DFT results

According to r²SCAN+U+rVV10, MnTiBr5 (Cm) has a volume of 28.0 Å³ per atom. At the PBE level, Mg3Rh5B2 (P4/mbm) shows a volume of 13.3 Å³ per atom.